{"formula": "D03 Fe3Co", "sg": "Fm-3m", "xc": "r²SCAN", "bare plasma frequency ω_pl [eV]": 6.31, "Fermi-surface rms average of v_F [×10⁵ m/s]": 7.42, "bulk resistivity × electron mean free path [×10⁻¹⁶ Ω m²]": 10.4, "charge-current spin polarization P_j [%]": 60}
{"formula": "Ba2MgAg6Ga", "sg": "R-3m", "xc": "r²SCAN", "bare plasma frequency ω_pl [eV]": 3.36, "Fermi-surface rms average of v_F [×10⁵ m/s]": 4.84, "bulk resistivity × electron mean free path [×10⁻¹⁶ Ω m²]": 22.4, "ω_p,min [eV]": 2.78, "ω_p,max [eV]": 3.62, "ρλ along the most favorable axis [×10⁻¹⁶ Ω m²]": 19.7}
{"formula": "MgAgAu6", "sg": "P-6m2", "xc": "r²SCAN", "bare plasma frequency ω_pl [eV]": 7.54, "Fermi-surface rms average of v_F [×10⁵ m/s]": 11.3, "bulk resistivity × electron mean free path [×10⁻¹⁶ Ω m²]": 10.3, "ω_p,min [eV]": 7.32, "ω_p,max [eV]": 7.95, "ρλ along the most favorable axis [×10⁻¹⁶ Ω m²]": 9.72}
{"formula": "TiMnNi2Pt2Al2", "sg": "P-4m2", "xc": "r²SCAN", "bare plasma frequency ω_pl [eV]": 4.49, "Fermi-surface rms average of v_F [×10⁵ m/s]": 4.22, "bulk resistivity × electron mean free path [×10⁻¹⁶ Ω m²]": 11.2, "ω_p,min [eV]": 2.85, "ω_p,max [eV]": 5.12, "ρλ along the most favorable axis [×10⁻¹⁶ Ω m²]": 8.80}
{"formula": "YNiRh4Ga2", "sg": "P4/mmm", "xc": "r²SCAN", "bare plasma frequency ω_pl [eV]": 1.67, "Fermi-surface rms average of v_F [×10⁵ m/s]": 2.65, "bulk resistivity × electron mean free path [×10⁻¹⁶ Ω m²]": 52.7, "ω_p,min [eV]": 1.63, "ω_p,max [eV]": 1.75, "ρλ along the most favorable axis [×10⁻¹⁶ Ω m²]": 50.5}
{"formula": "Sr3Pd2Au", "sg": "Cmmm", "xc": "r²SCAN", "bare plasma frequency ω_pl [eV]": 4.36, "Fermi-surface rms average of v_F [×10⁵ m/s]": 7.28, "bulk resistivity × electron mean free path [×10⁻¹⁶ Ω m²]": 20.5, "ω_p,min [eV]": 4.16, "ω_p,max [eV]": 4.46, "ρλ along the most favorable axis [×10⁻¹⁶ Ω m²]": 17.8}
{"formula": "LaVSn3", "sg": "P63/mmc", "xc": "r²SCAN", "bare plasma frequency ω_pl [eV]": 0.75, "Fermi-surface rms average of v_F [×10⁵ m/s]": 3.07, "bulk resistivity × electron mean free path [×10⁻¹⁶ Ω m²]": 299, "ω_p,min [eV]": 0.64, "ω_p,max [eV]": 0.80, "ρλ along the most favorable axis [×10⁻¹⁶ Ω m²]": 254}
{"formula": "CaNi4Cu8", "sg": "I4/mmm", "xc": "r²SCAN", "bare plasma frequency ω_pl [eV]": 4.31, "Fermi-surface rms average of v_F [×10⁵ m/s]": 4.16, "bulk resistivity × electron mean free path [×10⁻¹⁶ Ω m²]": 11.8, "ω_p,min [eV]": 4.22, "ω_p,max [eV]": 4.49, "ρλ along the most favorable axis [×10⁻¹⁶ Ω m²]": 10.6}
{"formula": "MgAu8Al2", "sg": "C2/m", "xc": "r²SCAN", "bare plasma frequency ω_pl [eV]": 5.84, "Fermi-surface rms average of v_F [×10⁵ m/s]": 9.93, "bulk resistivity × electron mean free path [×10⁻¹⁶ Ω m²]": 15.3, "ω_p,min [eV]": 5.30, "ω_p,max [eV]": 6.14, "ρλ along the most favorable axis [×10⁻¹⁶ Ω m²]": 14.2}
{"formula": "HfTi3N4", "sg": "Cmmm", "xc": "r²SCAN", "bare plasma frequency ω_pl [eV]": 6.80, "Fermi-surface rms average of v_F [×10⁵ m/s]": 6.61, "bulk resistivity × electron mean free path [×10⁻¹⁶ Ω m²]": 7.30, "ω_p,min [eV]": 6.61, "ω_p,max [eV]": 6.95, "ρλ along the most favorable axis [×10⁻¹⁶ Ω m²]": 7.10}
{"formula": "PtCu2Au2", "sg": "Cmmm", "xc": "r²SCAN", "bare plasma frequency ω_pl [eV]": 7.07, "Fermi-surface rms average of v_F [×10⁵ m/s]": 9.42, "bulk resistivity × electron mean free path [×10⁻¹⁶ Ω m²]": 9.48, "ω_p,min [eV]": 6.95, "ω_p,max [eV]": 7.16, "ρλ along the most favorable axis [×10⁻¹⁶ Ω m²]": 8.95}
{"formula": "Mg2Pd3Hg", "sg": "Cmmm", "xc": "r²SCAN", "bare plasma frequency ω_pl [eV]": 6.00, "Fermi-surface rms average of v_F [×10⁵ m/s]": 9.87, "bulk resistivity × electron mean free path [×10⁻¹⁶ Ω m²]": 14.2, "ω_p,min [eV]": 5.18, "ω_p,max [eV]": 7.20, "ρλ along the most favorable axis [×10⁻¹⁶ Ω m²]": 10.2}
{"formula": "RuRhPt2", "sg": "I-4m2", "xc": "r²SCAN", "bare plasma frequency ω_pl [eV]": 6.85, "Fermi-surface rms average of v_F [×10⁵ m/s]": 4.99, "bulk resistivity × electron mean free path [×10⁻¹⁶ Ω m²]": 5.68, "ω_p,min [eV]": 5.25, "ω_p,max [eV]": 7.53, "ρλ along the most favorable axis [×10⁻¹⁶ Ω m²]": 4.91}
{"formula": "ScZn11Ge", "sg": "C2/m", "xc": "r²SCAN", "bare plasma frequency ω_pl [eV]": 5.25, "Fermi-surface rms average of v_F [×10⁵ m/s]": 7.87, "bulk resistivity × electron mean free path [×10⁻¹⁶ Ω m²]": 15.1, "ω_p,min [eV]": 4.62, "ω_p,max [eV]": 6.11, "ρλ along the most favorable axis [×10⁻¹⁶ Ω m²]": 11.9}
{"formula": "Li2NiP2", "sg": "P4/mbm", "xc": "r²SCAN", "bare plasma frequency ω_pl [eV]": 3.74, "Fermi-surface rms average of v_F [×10⁵ m/s]": 4.96, "bulk resistivity × electron mean free path [×10⁻¹⁶ Ω m²]": 18.1, "ω_p,min [eV]": 3.08, "ω_p,max [eV]": 4.04, "ρλ along the most favorable axis [×10⁻¹⁶ Ω m²]": 15.7}
{"formula": "MoGaGe", "sg": "P3212", "xc": "r²SCAN", "bare plasma frequency ω_pl [eV]": 2.83, "Fermi-surface rms average of v_F [×10⁵ m/s]": 2.67, "bulk resistivity × electron mean free path [×10⁻¹⁶ Ω m²]": 18.0, "ω_p,min [eV]": 2.45, "ω_p,max [eV]": 3.47, "ρλ along the most favorable axis [×10⁻¹⁶ Ω m²]": 12.4}
{"formula": "CuRu2O6", "sg": "P42/mnm", "xc": "r2SCAN+U", "bare plasma frequency ω_pl [eV]": 1.48, "Fermi-surface rms average of v_F [×10⁵ m/s]": 1.64, "bulk resistivity × electron mean free path [×10⁻¹⁶ Ω m²]": 39.6, "ω_p,min [eV]": 0.88, "ω_p,max [eV]": 1.71, "ρλ along the most favorable axis [×10⁻¹⁶ Ω m²]": 30.3}
{"formula": "Pd2AuAl3", "sg": "P4/mmm", "xc": "r²SCAN", "bare plasma frequency ω_pl [eV]": 7.64, "Fermi-surface rms average of v_F [×10⁵ m/s]": 11.8, "bulk resistivity × electron mean free path [×10⁻¹⁶ Ω m²]": 10.1, "ω_p,min [eV]": 7.14, "ω_p,max [eV]": 7.88, "ρλ along the most favorable axis [×10⁻¹⁶ Ω m²]": 9.65}
{"formula": "Mg2CoRhAs2", "sg": "Ibam", "xc": "r²SCAN", "bare plasma frequency ω_pl [eV]": 2.24, "Fermi-surface rms average of v_F [×10⁵ m/s]": 2.80, "bulk resistivity × electron mean free path [×10⁻¹⁶ Ω m²]": 30.2, "ω_p,min [eV]": 1.99, "ω_p,max [eV]": 2.52, "ρλ along the most favorable axis [×10⁻¹⁶ Ω m²]": 25.7}
{"formula": "La4FeSn", "sg": "Immm", "xc": "r²SCAN", "bare plasma frequency ω_pl [eV]": 1.89, "Fermi-surface rms average of v_F [×10⁵ m/s]": 2.25, "bulk resistivity × electron mean free path [×10⁻¹⁶ Ω m²]": 33.1, "ω_p,min [eV]": 1.82, "ω_p,max [eV]": 2.00, "ρλ along the most favorable axis [×10⁻¹⁶ Ω m²]": 29.6}
{"formula": "MgCu4ZnIn2", "sg": "P4/mmm", "xc": "r²SCAN", "bare plasma frequency ω_pl [eV]": 7.67, "Fermi-surface rms average of v_F [×10⁵ m/s]": 13.5, "bulk resistivity × electron mean free path [×10⁻¹⁶ Ω m²]": 11.5, "ω_p,min [eV]": 7.20, "ω_p,max [eV]": 7.90, "ρλ along the most favorable axis [×10⁻¹⁶ Ω m²]": 10.8}
{"formula": "Cu6Si", "sg": "R-3m", "xc": "r²SCAN", "bare plasma frequency ω_pl [eV]": 7.75, "Fermi-surface rms average of v_F [×10⁵ m/s]": 9.98, "bulk resistivity × electron mean free path [×10⁻¹⁶ Ω m²]": 8.30, "ω_p,min [eV]": 7.33, "ω_p,max [eV]": 7.95, "ρλ along the most favorable axis [×10⁻¹⁶ Ω m²]": 7.79}
{"formula": "Zr2TiSn", "sg": "P4/mmm", "xc": "r²SCAN", "bare plasma frequency ω_pl [eV]": 3.13, "Fermi-surface rms average of v_F [×10⁵ m/s]": 2.99, "bulk resistivity × electron mean free path [×10⁻¹⁶ Ω m²]": 16.0, "ω_p,min [eV]": 2.30, "ω_p,max [eV]": 3.47, "ρλ along the most favorable axis [×10⁻¹⁶ Ω m²]": 13.4}
{"formula": "SrPt3P", "sg": "Cmcm", "xc": "r²SCAN", "bare plasma frequency ω_pl [eV]": 3.51, "Fermi-surface rms average of v_F [×10⁵ m/s]": 4.34, "bulk resistivity × electron mean free path [×10⁻¹⁶ Ω m²]": 18.4, "ω_p,min [eV]": 2.64, "ω_p,max [eV]": 4.27, "ρλ along the most favorable axis [×10⁻¹⁶ Ω m²]": 12.5}
{"formula": "Cr4Rh2Ir3", "sg": "C2/m", "xc": "r²SCAN", "bare plasma frequency ω_pl [eV]": 2.93, "Fermi-surface rms average of v_F [×10⁵ m/s]": 2.30, "bulk resistivity × electron mean free path [×10⁻¹⁶ Ω m²]": 14.7, "ω_p,min [eV]": 2.31, "ω_p,max [eV]": 3.49, "ρλ along the most favorable axis [×10⁻¹⁶ Ω m²]": 10.7}
{"formula": "MnPt15Zn4", "sg": "P4/mmm", "xc": "r²SCAN", "bare plasma frequency ω_pl [eV]": 5.15, "Fermi-surface rms average of v_F [×10⁵ m/s]": 4.30, "bulk resistivity × electron mean free path [×10⁻¹⁶ Ω m²]": 8.97, "ω_p,min [eV]": 4.40, "ω_p,max [eV]": 5.49, "ρλ along the most favorable axis [×10⁻¹⁶ Ω m²]": 7.88}
{"formula": "La3Sn7", "sg": "Cmmm", "xc": "r²SCAN", "bare plasma frequency ω_pl [eV]": 3.43, "Fermi-surface rms average of v_F [×10⁵ m/s]": 5.40, "bulk resistivity × electron mean free path [×10⁻¹⁶ Ω m²]": 25.2, "ω_p,min [eV]": 2.82, "ω_p,max [eV]": 3.92, "ρλ along the most favorable axis [×10⁻¹⁶ Ω m²]": 21.0}
{"formula": "TiFe14Ge", "sg": "Cmmm", "xc": "r²SCAN", "bare plasma frequency ω_pl [eV]": 3.86, "Fermi-surface rms average of v_F [×10⁵ m/s]": 3.79, "bulk resistivity × electron mean free path [×10⁻¹⁶ Ω m²]": 15.1, "ω_p,min [eV]": 3.74, "ω_p,max [eV]": 4.05, "ρλ along the most favorable axis [×10⁻¹⁶ Ω m²]": 12.5}
{"formula": "Ba3Ag5", "sg": "Cmcm", "xc": "r²SCAN", "bare plasma frequency ω_pl [eV]": 2.63, "Fermi-surface rms average of v_F [×10⁵ m/s]": 4.45, "bulk resistivity × electron mean free path [×10⁻¹⁶ Ω m²]": 34.1, "ω_p,min [eV]": 2.44, "ω_p,max [eV]": 2.94, "ρλ along the most favorable axis [×10⁻¹⁶ Ω m²]": 28.5}
{"formula": "Sr2NiPt3Al4", "sg": "P-4m2", "xc": "r²SCAN", "bare plasma frequency ω_pl [eV]": 4.59, "Fermi-surface rms average of v_F [×10⁵ m/s]": 5.68, "bulk resistivity × electron mean free path [×10⁻¹⁶ Ω m²]": 13.8, "ω_p,min [eV]": 3.52, "ω_p,max [eV]": 5.04, "ρλ along the most favorable axis [×10⁻¹⁶ Ω m²]": 10.9}
{"formula": "Pd6InGa", "sg": "P4/mmm", "xc": "r²SCAN", "bare plasma frequency ω_pl [eV]": 4.83, "Fermi-surface rms average of v_F [×10⁵ m/s]": 4.16, "bulk resistivity × electron mean free path [×10⁻¹⁶ Ω m²]": 10.4, "ω_p,min [eV]": 4.74, "ω_p,max [eV]": 4.87, "ρλ along the most favorable axis [×10⁻¹⁶ Ω m²]": 10.3}
{"formula": "UCo4B4", "sg": "P42/nmc", "xc": "r²SCAN", "bare plasma frequency ω_pl [eV]": 1.81, "Fermi-surface rms average of v_F [×10⁵ m/s]": 1.76, "bulk resistivity × electron mean free path [×10⁻¹⁶ Ω m²]": 31.3, "ω_p,min [eV]": 1.40, "ω_p,max [eV]": 1.99, "ρλ along the most favorable axis [×10⁻¹⁶ Ω m²]": 27.3}